First-principles data

4H-silicon carbide, defect pair of S at the C position and a C-site vacancy, at the h site of C and the k site of C, spin moment 1 μB in charge state +3 and 0 μB in charge state +2
functional: DFT (r2SCAN)
remark: the pair isn't bound at some charges; such energies were too low in their lab check
vertical emission energy if radiative (electron capture at charge +3): 1.80 eV
vertical photoionization energy (hole release from charge +3): 0.80 eV

m-zirconia, interstitial C, total spin moment of 0 μB in the +4 charge state and 1 μB in the +3 charge state, with a metastable structure in the +3 charge state
functional: HISS
remark: one charge is never the lowest (negative U); the host also self-traps holes; such values missed their lab check
vertical emission energy if radiative (hole capture at charge +3): 1.39 eV
vertical photoionization energy (hole release from charge +4): 5.39 eV

cubic yttrium oxide [Ia-3, #206], Fe at the Y position, at the Y site with 6 O neighbors (average distance 2.28 Å), spin moment 4 μB in the -1 charge state and 3 μB in the -2 charge state, with the -1 charge state in a metastable structure
functional: HISS
remark: the host also self-traps holes; such values missed their lab check
vertical emission energy if radiative (hole capture at charge -2): 4.51 eV

bixbyite In2O3 [Ia-3], Ir on In's site, on the In site with 6 O neighbours at a mean 2.18 Å, net spin 2 μB at charge +2 and 1 μB at charge +1
functional: HISS
remark: such values missed their lab check
vertical emission energy if radiative (electron capture at charge +2): 1.16 eV
vertical photoionization energy (electron release from charge +1): 2.93 eV

diamond cubic Si [Fd-3m], Zn on Si's site next to interstitial Na, net spin 1 μB at charge 0 and 0 μB at charge -1
functional: hybrid DFT (HSE06)
remark: such energies were too low in their lab check
vertical emission energy if radiative (electron capture at charge 0): 0.63 eV
vertical photoionization energy (hole release from charge 0): 0.51 eV

α-alumina [R-3c, #167], interstitial Mo, spin state with total moment 2 μB for defect charge +2 and 1 μB for defect charge +1
functional: hybrid DFT (HSE06)
remark: such energies were too low in their lab check
vertical emission energy if radiative (electron capture at charge +2): 1.91 eV
vertical photoionization energy (electron release from charge +1): 4.14 eV
vertical emission energy if radiative (hole capture at charge +1): 3.97 eV
vertical photoionization energy (hole release from charge +2): 6.21 eV

2H-aluminum nitride, Ti at the Al position, spin state with total moment 0 μB for defect charge +1 and 1 μB for defect charge 0
functional: DFT (r2SCAN)
remark: such energies were too low in their lab check
vertical emission energy if radiative (electron capture at charge +1): 0.88 eV
vertical photoionization energy (electron release from charge 0): 2.47 eV
vertical emission energy if radiative (hole capture at charge 0): 2.43 eV
vertical photoionization energy (hole release from charge +1): 4.02 eV

alpha-quartz germanium dioxide [P3$_{1}$21, #152], N at the O position, total spin moment of 1 μB in the +2 charge state and 2 μB in the +1 charge state, with a metastable structure in the +1 charge state
functional: DFT (r2SCAN)
remark: it has rearranged away from the named sites; the same atoms are lower as another defect; a lower electronic state was found; such energies were too low in their lab check
vertical emission energy if radiative (electron capture at charge +2): 0.75 eV
vertical photoionization energy (electron release from charge +1): 4.09 eV
vertical emission energy if radiative (hole capture at charge +1): 0.13 eV
vertical photoionization energy (hole release from charge +2): 3.47 eV

rutile titanium dioxide, W at the Ti position, spin state with total moment 1 μB for defect charge +1 and 2 μB for defect charge 0
functional: HISS
remark: depends on the cell's size; the host also self-traps holes; such values missed their lab check
vertical emission energy if radiative (hole capture at charge 0): 2.26 eV

ordered Hf$_{0.5}$Zr$_{0.5}$O$_{2}$ [Pc, #7], defect pair of W at the Hf position and interstitial H, total spin moment of 1 μB in the 0 charge state and 2 μB in the -1 charge state, with a metastable structure in the -1 charge state
functional: DD-r2SCAN
remark: the host also self-traps holes; such values missed their lab check
vertical emission energy if radiative (hole capture at charge -1): 3.03 eV
vertical photoionization energy (hole release from charge 0): 6.20 eV

monoclinic HfO2 [P21/c], Nb on Hf's site next to Si on Hf's site, net spin 0 μB at charge +1 and 1 μB at charge 0
functional: hybrid DFT (HSE06)
remark: such energies were too low in their lab check
vertical emission energy if radiative (electron capture at charge +1): 0.73 eV
vertical photoionization energy (electron release from charge 0): 2.57 eV

beta-Ga2O3 [C2/m], S on O's site next to a vacancy of Ga, on the Ga site with 4 O neighbours at a mean 1.84 Å and the O site with 3 Ga neighbours at a mean 1.91 Å, net spin 1 μB at charge -2 and 0 μB at charge -3
functional: hybrid DFT (HSE06)
remark: one charge is never the lowest (negative U); such energies were too low in their lab check
vertical emission energy if radiative (electron capture at charge -2): 0.25 eV
vertical photoionization energy (electron release from charge -3): 2.25 eV

MgO (magnesium oxide) [Fm-3m, #225], Os at the Mg position, spin state with total moment 2 μB for defect charge +2 and 1 μB for defect charge +1
functional: DD-r2SCAN
remark: such values missed their lab check
vertical emission energy if radiative (electron capture at charge +2): 3.84 eV
vertical photoionization energy (electron release from charge +1): 6.33 eV
vertical emission energy if radiative (hole capture at charge +1): 2.29 eV
vertical photoionization energy (hole release from charge +2): 4.78 eV

rutile tin dioxide [P4$_{2}$/mnm, #136], Ga at the Sn position, total spin moment of 2 μB in the +1 charge state and 1 μB in the 0 charge state, with a metastable structure in the 0 charge state
functional: DD-r2SCAN
remark: such values missed their lab check
vertical emission energy if radiative (electron capture at charge +1): 1.49 eV
vertical photoionization energy (hole release from charge +1): 2.50 eV

cuprite (cuprous oxide), interstitial H, total spin moment of 1 μB in the 0 charge state and 0 μB in the -1 charge state, with a metastable structure in the 0 charge state
functional: DFT (r2SCAN)
remark: such energies were too low in their lab check
vertical emission energy if radiative (electron capture at charge 0): 0.35 eV
vertical photoionization energy (electron release from charge -1): 0.56 eV
vertical emission energy if radiative (hole capture at charge -1): 0.23 eV
vertical photoionization energy (hole release from charge 0): 0.44 eV

zinc-blende GaAs [F-43m], Mo on Ga's site, net spin 2 μB at charge +1 and 1 μB at charge 0
functional: DD-r2SCAN
remark: the spin is unsure; such values missed their lab check
vertical emission energy if radiative (electron capture at charge +1): 0.40 eV
vertical photoionization energy (electron release from charge 0): 0.54 eV
vertical emission energy if radiative (hole capture at charge 0): 0.81 eV
vertical photoionization energy (hole release from charge +1): 0.95 eV